First-principles data

crystal	symmetry	method	Im(ñ) of the film at 365 nm	n_film(365 nm)
TiTaSbO6	P-1	r2SCAN with the gap of HSE06, with independent particles	0.00	2.60
CaN2Zr	R-3m, rhombohedral	r2SCAN with the gap of HSE06, with independent particles	0.88	2.96
Ca2In3Ni4	Cmce, orthorhombic	r2SCAN, with independent particles	2.37	1.84
LaO6RuSrZn	Pc, monoclinic	r2SCAN with the gap of HSE06, with independent particles	0.40	2.71
Ag2HgSnTe4	I-4, tetragonal	r2SCAN with the gap of HSE06, with independent particles	1.20	2.79
Al7Cu16Er6	Fm-3m, cubic	r2SCAN, with independent particles	2.25	2.03
zinc-blende AsIn	F-43m, cubic	r2SCAN+rVV10 with the gap of HSE06, with independent particles	1.44	3.12
PSn	I4mm, tetragonal	r2SCAN+rVV10, with independent particles	3.77	2.54
Ag3CuHg2Tm4	Amm2, orthorhombic	r2SCAN, with independent particles	2.24	2.17
YCo3Ni2	P6/mmm	r2SCAN, with independent particles	2.90	1.73
Sb2Sn4Zr3	C222, orthorhombic	r2SCAN, with independent particles	2.99	2.70
BaCu2Sb2	P4/nmm, tetragonal	r2SCAN, with independent particles	2.60	2.46